solid Sn(S2CNEt2)2(Me)2, molecular crystal, space group C2/c, 6 formula units per primitive cell
functional: rev-vdW-DF2
remark: this method missed its lab check on differences between like compounds; probably too high, as the crystal has no thermal expansion or disorder
solid-to-vapor entropy change at 1 bar and 298 K: 253 J/(mol K)

Zr(C5H5)2Cl2 (solid), molecular crystal, sp. gr. P-1, Z(primitive) = 4
functional: rev-vdW-DF2
remark: this method missed its lab check on differences between like compounds; probably too high, as the crystal has no thermal expansion or disorder
solid-to-vapor entropy change at 1 bar and 298 K: 205 J/(mol K)